Computed values

PBEsol+D4 predicts that zincblende BN has a maximum phonon frequency at Γ (simulation cell) of 1160 cm-1.

DFT (LDA) gives Rb2NaLiBr4 in P4mm a maximum phonon frequency at Γ (simulation cell) of 363.5 cm-1.

SevenNet-0 (machine-learned potential) gives W3Co in Pm-3n, No. 223 a maximum phonon frequency at Γ (simulation cell) of 232.7 cm-1.

DFT-PBEsol gives RbKNa2S2 in P4mm, No. 99 a maximum phonon frequency at Γ (simulation cell) of 235.3 cm-1.

DFT-r2SCAN gives CsLiTeBr4Cl2 in C2, No. 5 a maximum phonon frequency at Γ (simulation cell) of 273.6 cm-1 and an energy of mixing ΔE_mix (reference states: CsLiTeCl6 and CsLiTeBr6, both in space group P312) of -1.580 meV atom⁻¹.

DFT-r2SCAN predicts that SrPbBr4 in P4/mmm has a maximum phonon frequency at Γ (simulation cell) of 132.6 cm-1.

DFT-r2SCAN predicts that CsCN in Pmmn, No. 59 has a maximum phonon frequency at Γ (simulation cell) of 2133 cm-1.

MACE-MPA-0 (machine-learned potential) gives NiRhAl3 in Cmcm, No. 63 a maximum phonon frequency at Γ (simulation cell) of 376.4 cm-1 and an energy of mixing ΔE_mix (reference states: Ni2Al3 and Rh2Al3, both in space group I4/mmm) of 17.07 meV atom⁻¹.

DFT-PBEsol gives KPbF3 in Pmmn, No. 59 a maximum phonon frequency at Γ (simulation cell) of 442.5 cm-1.

DFT-HSE06 gives In4Al2AsPSb4 in C2 a maximum phonon frequency at Γ (simulation cell) of 346.5 cm-1 and an energy of mixing ΔE_mix (reference states: In2AlPSb2 and In2AlAsSb2, both in space group Imm2) of -0.600 meV atom⁻¹.

HSE06+D3 gives YHTe2 in P21/m a maximum phonon frequency at Γ (simulation cell) of 2125 cm-1.

PET-OMAD-S (machine-learned potential) gives B2AsP in Cm, No. 8 a maximum phonon frequency at Γ (simulation cell) of 752.8 cm-1 and an energy of mixing ΔE_mix (reference states: BAs and BP, both in space group P63mc) of 14.79 meV atom⁻¹.

PET-OMat-S+D3(BJ) (machine-learned potential) gives HfZr2S6 in P-31m, No. 162 a maximum phonon frequency at Γ (simulation cell) of 328.5 cm-1.

DFT-r2SCAN predicts that Na7LiO4 in Imm2, No. 44 has a maximum phonon frequency at Γ (simulation cell) of 435.0 cm-1 and an energy of mixing ΔE_mix (reference states: Li2O and Na2O, both in space group P42/mnm) of 24.97 meV atom⁻¹.

DFT-r2SCAN gives Na2LiWO3F3 in R3, No. 146 a maximum phonon frequency at Γ (simulation cell) of 944.2 cm-1.

DFT-HSE06 gives AlIn3P3Sb in Pm, No. 6 a maximum phonon frequency at Γ (simulation cell) of 421.0 cm-1 and an energy of mixing ΔE_mix (reference states: In4P3Sb and Al4P3Sb, both in space group Pmm2) of 7.262 meV atom⁻¹.